First-principles data

| compound | space group | theory | remark | carrier mean free path of the electrons at 295 K, as the ρλ product over the electron-phonon resistivity [nm] | current-weighted electron mean free path at 295 K [nm] |
|---|---|---|---|---|---|
| LiPtGa2 | Fm-3m | r²SCAN+SOC + Boltzmann transport | the same calculation in r2SCAN missed its lab check | 9.60 | 10.2 |